Calculated properties

| compound | space group | system | theory | result |
|---|---|---|---|---|
| Ba2Cd(HPO4)2(H2PO4)2 | P21/c | (011) slab, terminated by H (out of BaHO2) over BaO2 (out of BaHO2) and HO | DFT (r2SCAN) | calculated band gap at the surface 5.42 eV |
| Lu0.7In1.3Si2O7 | C2/m | random alloy | DFT (r2SCAN) | energy of mixing 3.5 meV/atom; interaction parameter Ω 0.085 eV per shared site; crystal density 5.45 g/cm3; deviation from Vegard's law, (V − V_Vegard)/V_Vegard 0.0 % |
| C18H10Cl8CuF4N2S2 | P-1 | (001) slab, terminated by H over H (out of CH), C (out of CuC2), C (out of CH), N, C, C (out of CCl) and H, from the bulk band edges | r2SCAN+rVV10 | VBM depth below vacuum 5.68 eV |
| MnNbS5 | P21/m | (100) slab, terminated by S over S, S and Nb | r2SCAN+rVV10 | vertical relaxation of surface sulfur (negative towards the centre of the slab) 0.00 angstrom |
| SrY1.25In0.75O4 | Pnma | substitutionally disordered alloy | DFT (r2SCAN) | energy of mixing 15.3 meV/atom; interaction parameter Ω 0.229 eV per shared site; crystal density 5.85 g/cm3; deviation from Vegard's law, (V − V_Vegard)/V_Vegard 0.2 % |
| YMn8Fe4 | Cm | (001) slab, terminated by 2 Mn over 2 Mn and 2 Fe | DFT (r2SCAN) | work function φ 3.78 eV |
| Sm2O2(CN2) | P-3m1 | - | r2SCAN with HSE06 band edges | p-type limit of E_F − E_V 1.88 eV; depth of the n-type pinning level below E_C 1.24 eV |
| MnPt | P4/mmm | (001) surface, ending in half a plane of Mn over Pt | DFT (r2SCAN) | vertical relaxation of surface manganese (negative towards the centre of the slab) -0.26 angstrom |